Computed values

* Rh thermal ALD process [RhCl(CO)2]2/CH3CH(CH3)OH on Rh(111), doses: 10 Pa for 2 s then 100 Pa for 10 s, with 5 s purges: a mean-field microkinetic model on optB88-vdW//rev-vdW-DF2 (worse than guessing on published processes) (remark: this model missed its lab check; the model has no sink for the precursor's carbon, so any that stays limits growth; no growth of Rh; that may be false, as this functional puts deposition too far uphill) net number of Rh atoms deposited per unit area per cycle at 100 °C 0.00 atoms/nm², net number of Rh atoms deposited per unit area per cycle at 200 °C 0.012 atoms/nm²
* thermally driven atomic layer deposition of RhSi on RhSi(011) (MnP prototype, b < a < c, Si termination) with the [RhCl(CO)2]2 half-cycle followed by the SiH2Cl2 half-cycle, doses: 10 Pa for 2 s then 100 Pa for 10 s, with 5 s purges: a mean-field microkinetic model on rev-vdW-DF2 (worse than guessing on published processes) (remark: this model missed its lab check; growth from the precursor alone may be false; the model has no sink for the precursor's carbon, so any that stays limits growth; some by-products' volatility is assumed; saturation is unsure, as dense layers rebuild the surface; unlimited, CVD-like growth from an endless supply of gas; the amount may depend on the film's assumed reach) net number of Rh atoms deposited per unit area per cycle at 400 °C 43 atoms/nm², net number of Si atoms deposited per unit area per cycle at 400 °C 57 atoms/nm²